{"formula": "YIr3", "sg": "R-3m", "xc": "r2SCAN meta-GGA", "signed spin polarisation of the current (majority +, minority −) [%]": 0.00, "minimum plasma frequency over all directions [eV]": 2.96, "ωp (maximum over directions) [eV]": 3.35, "ρ0λ [10⁻¹⁶ Ω m²]": 14.8, "resistivity times electron mean free path along the axis where the product is smallest [10⁻¹⁶ Ω m²]": 13.5, "resistivity–mean free path product along the least favorable axis [10⁻¹⁶ Ω m²]": 15.6}
{"formula": "cubic Ta2MoOs", "sg": "Fm-3m, #225", "xc": "r2SCAN meta-GGA", "signed spin polarisation of the current (majority +, minority −) [%]": 0.00, "minimum plasma frequency over all directions [eV]": 4.27, "ωp (maximum over directions) [eV]": 4.27, "ρ0λ [10⁻¹⁶ Ω m²]": 19.4, "resistivity times electron mean free path along the axis where the product is smallest [10⁻¹⁶ Ω m²]": 19.4, "resistivity–mean free path product along the least favorable axis [10⁻¹⁶ Ω m²]": 19.4}
{"formula": "alpha2-Au3Zn", "xc": "r2SCAN meta-GGA", "signed spin polarisation of the current (majority +, minority −) [%]": 0.00, "minimum plasma frequency over all directions [eV]": 4.86, "ωp (maximum over directions) [eV]": 5.18, "ρ0λ [10⁻¹⁶ Ω m²]": 18.6, "resistivity times electron mean free path along the axis where the product is smallest [10⁻¹⁶ Ω m²]": 17.3, "resistivity–mean free path product along the least favorable axis [10⁻¹⁶ Ω m²]": 21.2}
{"formula": "trigonal Y3As2Te", "sg": "P-3m1, #164", "xc": "r2SCAN meta-GGA", "signed spin polarisation of the current (majority +, minority −) [%]": 0.00, "minimum plasma frequency over all directions [eV]": 2.07, "ωp (maximum over directions) [eV]": 3.90, "ρ0λ [10⁻¹⁶ Ω m²]": 30.3, "resistivity times electron mean free path along the axis where the product is smallest [10⁻¹⁶ Ω m²]": 23.2, "resistivity–mean free path product along the least favorable axis [10⁻¹⁶ Ω m²]": 78.7}
{"formula": "Zr2Se3", "sg": "C2/m", "xc": "r2SCAN meta-GGA", "signed spin polarisation of the current (majority +, minority −) [%]": 0.00, "minimum plasma frequency over all directions [eV]": 2.84, "ωp (maximum over directions) [eV]": 4.02, "ρ0λ [10⁻¹⁶ Ω m²]": 19.3, "resistivity times electron mean free path along the axis where the product is smallest [10⁻¹⁶ Ω m²]": 16.8, "resistivity–mean free path product along the least favorable axis [10⁻¹⁶ Ω m²]": 26.7}
{"formula": "hexagonal CaCuP", "sg": "P63/mmc, #194", "xc": "r2SCAN meta-GGA", "signed spin polarisation of the current (majority +, minority −) [%]": 0.00, "minimum plasma frequency over all directions [eV]": 0.32, "ωp (maximum over directions) [eV]": 0.59, "ρ0λ [10⁻¹⁶ Ω m²]": 535.2, "resistivity times electron mean free path along the axis where the product is smallest [10⁻¹⁶ Ω m²]": 435.2, "resistivity–mean free path product along the least favorable axis [10⁻¹⁶ Ω m²]": 989.9}
{"formula": "Li2HfAs2", "sg": "P-3m1", "xc": "r2SCAN+rVV10", "signed spin polarisation of the current (majority +, minority −) [%]": 0.00, "root mean square Fermi velocity [10⁵ m/s]": 3.64, "minimum plasma frequency over all directions [eV]": 0.47, "ρ0λ [10⁻¹⁶ Ω m²]": 224.0, "resistivity times electron mean free path along the axis where the product is smallest [10⁻¹⁶ Ω m²]": 172.6, "resistivity–mean free path product along the least favorable axis [10⁻¹⁶ Ω m²]": 553.9}
{"formula": "Hf3NbC4", "sg": "R-3m", "xc": "r2SCAN meta-GGA", "signed spin polarisation of the current (majority +, minority −) [%]": 0.00, "minimum plasma frequency over all directions [eV]": 3.89, "ωp (maximum over directions) [eV]": 4.40, "ρ0λ [10⁻¹⁶ Ω m²]": 17.0, "resistivity times electron mean free path along the axis where the product is smallest [10⁻¹⁶ Ω m²]": 15.8, "resistivity–mean free path product along the least favorable axis [10⁻¹⁶ Ω m²]": 20.0}
{"formula": "Y2BiSe", "sg": "R-3m", "xc": "r2SCAN+rVV10", "signed spin polarisation of the current (majority +, minority −) [%]": 0.00, "root mean square Fermi velocity [10⁵ m/s]": 6.19, "minimum plasma frequency over all directions [eV]": 3.65, "ρ0λ [10⁻¹⁶ Ω m²]": 20.5, "resistivity times electron mean free path along the axis where the product is smallest [10⁻¹⁶ Ω m²]": 19.4, "resistivity–mean free path product along the least favorable axis [10⁻¹⁶ Ω m²]": 23.0}
{"formula": "monoclinic Hf4C3", "sg": "C2/m, #12", "xc": "r2SCAN meta-GGA", "signed spin polarisation of the current (majority +, minority −) [%]": 0.00, "minimum plasma frequency over all directions [eV]": 2.97, "ωp (maximum over directions) [eV]": 4.12, "ρ0λ [10⁻¹⁶ Ω m²]": 20.6, "resistivity times electron mean free path along the axis where the product is smallest [10⁻¹⁶ Ω m²]": 15.4, "resistivity–mean free path product along the least favorable axis [10⁻¹⁶ Ω m²]": 28.2}
{"formula": "tetragonal ScZrSn", "sg": "P4/nmm, #129", "xc": "r2SCAN meta-GGA", "signed spin polarisation of the current (majority +, minority −) [%]": 0.00, "minimum plasma frequency over all directions [eV]": 1.43, "ωp (maximum over directions) [eV]": 3.18, "ρ0λ [10⁻¹⁶ Ω m²]": 24.9, "resistivity times electron mean free path along the axis where the product is smallest [10⁻¹⁶ Ω m²]": 18.5, "resistivity–mean free path product along the least favorable axis [10⁻¹⁶ Ω m²]": 79.8}
{"formula": "Bi2Ta3S6", "sg": "P63/mcm", "xc": "r2SCAN+rVV10", "signed spin polarisation of the current (majority +, minority −) [%]": 0.00, "root mean square Fermi velocity [10⁵ m/s]": 4.29, "ρ0λ [10⁻¹⁶ Ω m²]": 35.1, "resistivity times electron mean free path along the axis where the product is smallest [10⁻¹⁶ Ω m²]": 29.4, "a-axis plasma energy ħω_p [eV]": 2.60, "b-axis plasma energy ħω_p [eV]": 2.60}
{"formula": "orthorhombic Sc3SiC3", "sg": "Cmcm, #63", "xc": "r2SCAN meta-GGA", "signed spin polarisation of the current (majority +, minority −) [%]": 0.00, "minimum plasma frequency over all directions [eV]": 1.52, "ωp (maximum over directions) [eV]": 3.72, "ρ0λ [10⁻¹⁶ Ω m²]": 28.1, "resistivity times electron mean free path along the axis where the product is smallest [10⁻¹⁶ Ω m²]": 13.2, "resistivity–mean free path product along the least favorable axis [10⁻¹⁶ Ω m²]": 74.2}
{"formula": "hexagonal Ti5Ga3B", "sg": "P63/mcm, #193", "xc": "r2SCAN meta-GGA", "signed spin polarisation of the current (majority +, minority −) [%]": 0.00, "minimum plasma frequency over all directions [eV]": 1.43, "ωp (maximum over directions) [eV]": 2.50, "ρ0λ [10⁻¹⁶ Ω m²]": 30.7, "resistivity times electron mean free path along the axis where the product is smallest [10⁻¹⁶ Ω m²]": 18.5, "resistivity–mean free path product along the least favorable axis [10⁻¹⁶ Ω m²]": 45.9}
{"formula": "cubic TiTa2Mo", "sg": "F-43m, #216", "xc": "r2SCAN meta-GGA", "signed spin polarisation of the current (majority +, minority −) [%]": 0.00, "minimum plasma frequency over all directions [eV]": 7.57, "ωp (maximum over directions) [eV]": 7.57, "ρ0λ [10⁻¹⁶ Ω m²]": 4.6, "resistivity times electron mean free path along the axis where the product is smallest [10⁻¹⁶ Ω m²]": 4.6, "resistivity–mean free path product along the least favorable axis [10⁻¹⁶ Ω m²]": 4.6}
{"formula": "orthorhombic Cr2B3", "sg": "Cmcm, #63", "xc": "r2SCAN meta-GGA", "signed spin polarisation of the current (majority +, minority −) [%]": 0.00, "minimum plasma frequency over all directions [eV]": 1.87, "ωp (maximum over directions) [eV]": 2.91, "ρ0λ [10⁻¹⁶ Ω m²]": 19.1, "resistivity times electron mean free path along the axis where the product is smallest [10⁻¹⁶ Ω m²]": 12.9, "resistivity–mean free path product along the least favorable axis [10⁻¹⁶ Ω m²]": 27.7}